* gaseous NClBr, name: bromochloronitrogen: ωB97M-V//ωB97X-D3(BJ) Br 4p share of the extra electron's orbital in the fragmented anion 98 %, root-mean-square radius of the extra electron's orbital in the fragmented anion 1.4 Å
* the gas-phase ion-pair formation e⁻ + SiFCl2I → SiCl2I⁺ + F⁻ + e⁻: r2SCAN-D4//ωB97X-D3(BJ) (remark: not checked against measurements) thermochemical threshold energy at 0 K 10.70 eV
* Al3Sc in Pm-3m, Cu migration by the vacancy mechanism, on Al's site, paired with a vacancy of Al: r2SCAN meta-GGA (remark: not checked against measurements; activation energies built on it missed their lab check) migration barrier (in all three dimensions) 1.14 eV, top of the highest hop in which the guest moves (above the lowest guest-vacancy pair) 1.07 eV
* reaction IrO(MeCp)* → Ir(MeCp)* + O* on Ir(211): rev-vdW-DF2 Ir-O distance in the transition state (breaking bond) 2.44 Å, magnitude of the transition state's imaginary frequency (rigid slab) 165 cm-1, net Bader charge on the adsorbate in the transition state -0.65 e, zero-point correction to the forward barrier -0.03 eV
* amorphous multicomponent oxide with In, Ga and Zn cations in a mole ratio of 2:1:1, In atom (bonded to 5 O; 3.79 Å from the defect) at an O vacancy holding two H (charge +2; as one H on metal and a hydroxyl; the missing O was bonded to 1 In, 1 Ga and 1 Zn; nearest metals Ga at 1.8 Å, Zn at 2.1 Å, In at 2.1 Å, Ga at 3.0 Å and Zn at 3.6 Å): r2SCAN meta-GGA (remark: not checked against measurements; a learned potential made the glass; includes a lasting rearrangement of the glass; without the cell's charged background, about 0.2 eV higher per unit of positive charge; with the core hole its sign may differ) initial-state In 1s binding-energy shift (relative to its element's mean in the defect-free film) 0.49 eV, initial-state In 1s binding-energy shift (relative to the same atom without the defect) 0.25 eV
* gas-phase dissociative electron attachment e⁻ + tBuCOOH → (CH3)3CCO2 + H⁻, parent molecule: pivalic acid: ωB97M-V//ωB97X-D3(BJ) (remark: not checked against measurements) thermochemical threshold energy at 0 K 3.89 eV
* rhombohedral yttrium oxyfluoride, Ga on the Y site, each chemical potential set to the energy per atom of the pure element: r2SCAN with HSE06 band edges (remark: not checked against measurements) formation energy with Fermi level in mid gap 5.87 eV, most stable charge with Fermi level in mid gap 0.00 e
* amorphous InGaZnO4 (cooled at 3 K/ps), O atom (neighbours Zn at 1.86 Å (which has 4 O), In at 2.06 Å (6 O), In at 2.09 Å (6 O)), defect-free, quenched sample 1, 1 eV broadening, energy scale calibrated to ZnO's measured peak: r2SCAN with a full core hole (remark: such values missed their lab check; a learned potential made the glass) onset of the O K-edge absorption (where the cross-section reaches 0.25 Mb) 531.63 eV, centroid of the O K-edge absorption (over 528 to 548 eV) 538.73 eV, peak energy of the O K-edge absorption (1st of 4 peaks) 533.5 eV, peak energy of the O K-edge absorption (2nd of 4 peaks) 539.7 eV, peak energy of the O K-edge absorption (3rd of 4 peaks) 542.6 eV, peak energy of the O K-edge absorption (4th of 4 peaks) 544.8 eV
* clean Al(111) surface, Cl atom (bonded to Al, and to Al of the surface; one of 2 alike) of intact adsorbed AlCl3, adsorbed at a surface density of 0.91 × 10¹⁴ per cm²: RPBE ΔSCF on r2SCAN+rVV10 geometries (remark: not checked against measurements) core-level Cl 2p3/2 binding-energy shift (relative to Cl bonded to Al in gaseous AlCl3, after adding the adsorbate-free surface's work function) -3.18 eV
* Si(100)-(2×1), with one H on each dimer atom, band of the rock of CH3 bonded to C (mixed with the C-C stretch of CH2 bonded to C and Si; C-C stretch of CH3 bonded to C; the higher in wavenumber of 2 such; one mode per cell) at the reacting site after the step Si-H* + Si(nPr)(OMe)3 → Si-Si(nPr)(OMe)2* + MeOH, 1.2 nm² cell: r2SCAN+rVV10 (remark: not checked against measurements; this method's intensities are noisy on Si and Ge, and weak ones by twofold or more; the product may have lower forms) infrared intensity (per cell, field normal to the surface) 1.0 km/mol
* clean Mo(110) surface, reaction Ru(EtCp)2 → Ru(EtCp)* + EtCp* (Ru(EtCp)2 = bis(ethylcyclopentadienyl)ruthenium) at a full inhibitor layer of ethanol (bound by EtOH → C2H5O* + ½ H2; 5.9 per nm²), less one molecule per cell,, 1.54 nm² of surface per supercell: rev-vdW-DF2//r2SCAN+rVV10 (remark: not checked against measurements; a spectator ligand has slipped on or left its metal; from a constrained structure, not a true saddle; the reference layer relaxed to a lower form; the top may be a constrained point on the way into the layer) transition-state energy (relative to the separated reactants) 1.89 eV, activation barrier (from the adsorbed state) 2.48 eV, shift of the transition-state energy by the inhibitor (inhibited less uninhibited surface, each at its best site) 4.06 eV
* clean W(110) surface, reaction Mo(CO)6 → Mo(CO)5* + CO* at a full inhibitor layer of acetylacetone (enol) (bound by Hacac → C5H7O2* + ½ H2; 2.7 per nm²), less one molecule per cell,, 1.48 nm² of surface per supercell: r2SCAN+rVV10 (remark: not checked against measurements) transition-state energy (relative to the separated reactants) -4.96 eV, activation barrier (from the adsorbed state) 0.50 eV, shift of the transition-state energy by the inhibitor (inhibited less uninhibited surface, each at its best site) 0.64 eV, reaction energy (from the separated reactants to the adsorbed products) -4.97 eV